When gaseous Cu(nacnac)(NCMe) (name: (acetonitrile)(N,N'-dimethyl-2,4-pentanediiminato)copper) is calculated with ωB97M-V//ωB97X-D3(BJ) (remark: not checked against measurements; the ion is at best metastable), the first VDE of the corresponding monoanion is 1.57 eV.
When an O atom (bonded to 4 In; 3.65 Å from the defect) at an O vacancy (charge 0; the missing O was bonded to 4 In; nearest metals In at 1.7 Å, In at 2.2 Å, In at 2.3 Å, In at 2.6 Å and In at 3.8 Å) in In2O3 with an amorphous structure is calculated with DFT (r2SCAN) (remark: such values missed their lab check; a learned potential made the glass; it may ionize in a larger cell; includes a lasting rearrangement of the glass), the C_Q(¹⁷O) is 2.86 MHz and the η (EFG) is 0.75.
We ran r2SCAN+rVV10 on the band of the Hf-C stretch of CH bonded to two C and Hf (mixed with the skeletal bend at CH bonded to two C and Hf; 2 modes per cell) at the reacting site after the step O-H* + HfCp2Me2 → O-Hf(C5H5)2Me* + CH4 on α-cristobalite SiO2(101) with 4.9 single silanols per nm² (1.6 nm² cell) (remark: such values missed their lab check in r2SCAN+rVV10; the product may have lower forms; less sure, as it couples to atoms that were held) and found that its intensity-weighted band centre (harmonic) is 302 cm-1 and its ν̃_harm with H replaced by ²H is 279 cm-1.
When the reaction B-O + CH3OH → B-OCH3 + H-O of one molecule with one B-O bond in borophosphosilicate glass with three B and two P to 14 Si (modelled as Si28B6P4O75) (at one 1.37 Å bond picked for a low transition state, with the attacked B bonded to 3 O, and the leaving O to 1 B and 1 Si at an angle of 125° to the bond) is calculated with r2SCAN+rVV10 (remark: barely checked against measurements; the glass is a bond-switching model; probably about 0.2 eV too low, to judge by coupled cluster on molecules), the reaction barrier measured from the free molecule and the empty glass is 0.49 eV and the E_a (from the molecule's lowest state next to the bond) is 1.17 eV.